We ran r²SCAN on orthorhombic FeAs$_{4}$ in C222$_{1}$ and found that its Fröhlich coupling constant α for electrons is 0.200, its polaron binding energy for electrons is 6.9 meV, its conduction-band polaron mass is 0.82 m_0 and its effective LO phonon energy ħω_LO is 34 meV.
When electrons in C6H12Li2O12S2 in P-1 is calculated with r2SCAN + SOC (remark: The electrons are so heavy that they may hop rather than move in bands, which the calculation assumes), the Seebeck coefficient α for a doping density of 1e+18/cm³ at room temperature is -724 uV/K, the Seebeck coefficient α for a doping density of 1e+19/cm³ at room temperature is -525 uV/K, the Seebeck coefficient α for a doping density of 1e+20/cm³ at room temperature is -327 uV/K and the Seebeck coefficient α for a doping density of 1e+21/cm³ at room temperature is -126 uV/K.